Task: estimate the Stillinger-Weber (force field) result for ordered Hg0.2Zn0.3Cd0.5S0.4Se0.6 in #8.
Answer: bulk modulus 63 GPa